We ran PBE on PrMnCo (Ima2) (-1.2% isotropic strain within the (001) plane) and found that its theoretical band gap is 0.0 eV.
We ran MACE-MPA-0 (machine-learned potential) on PdCo₃ (R3̄m) and found that its energy of formation is 0.1 eV/atom.
When CsW2O6 (Fd-3m) is calculated with PET-MAD-S 1.6 (machine-learned potential), the volume is 15 Å³/atom.
We ran PBE+D3(BJ) on AlB₅Sb₆ (Amm2) and found that its density is 4.884 g/cm³, its mean distance to the nearest neighbour is 2.179 Å, its lattice constant a is 7.226 Å, its lattice constant b is 3.796 Å, its lattice constant c is 20.12 Å and its mean distance from the Sb site to its first shell of neighbours is 2.174 Å.
We ran PBE+D3(BJ) on VW₂NbS₈ (Pmm2) (-0.8% isotropic strain within the (010) plane) and found that its density of states within about 0.4 eV of the Fermi level is 0.335 states/eV per atom, its spin polarisation near the Fermi level is -10.02 %, its largest spin moment on one atom is 0.562 μB, its energy relative to the unstrained cell is 1.800 meV/atom and its mean in-plane stress, positive in tension is -2.082 GPa.
We ran PBE on ordered SnS₁.₂₅Se₀.₇₅ (Cm) (-0.5% isotropic strain within the (001) plane) and found that its energy relative to the unstrained cell is 0.336 meV/atom and its mean in-plane stress, positive in tension is -0.416 GPa.
When Fe₄C (Pm3̄m) is calculated with PET-OMat-S (machine-learned potential), the volume is 11 Å³/atom.
We ran PBE on NbTi₃Si₂Ge₂ (Pmmm) (under uniaxial strain of -0.75% in the [001] direction) and found that its theoretical band gap is 0.0 eV.
When ZrTaSi₄ (F222) (under uniaxial strain of +1% in the [001] direction) is calculated with PBE, the theoretical band gap is 0.0 eV.
When TaMo₂ (I4/mmm) is calculated with PBE, the density of states within about 0.2 eV of the Fermi level is 0.427 states/eV per atom and the mean Fermi velocity is 7.798 10⁵ m/s.
We ran PBEsol on cubic K₂TeCl₆ (Fm3̄m) (under 1 GPa pressure) and found that its mean electron mass is 0.47 m_e.
We ran PBE on PtIrAlAs (Pmn21) and found that its energy of formation is -0.5 eV/atom.
We ran PBEsol on ordered W₀.₅Mo₀.₅ (Cmmm) (remark: without LO-TO splitting) and found that its top optical phonon is 252 cm-1.
We ran HSE06 on ordered Hg₀.₅Zn₀.₅Se (P3m1) and found that its theoretical smallest direct gap is 0.827 eV.
When Ni₂CuAg (F4̄3m) (lattice parameters set to Ni₂CuSn values) is calculated with r2SCAN, the mean distance to the nearest neighbour is 2.569 Å and the mean distance from the Ag site to its 8 nearest neighbours is 2.569 Å.
When GeC (P3m1) is calculated with r2SCAN, the bulk modulus is 190 GPa.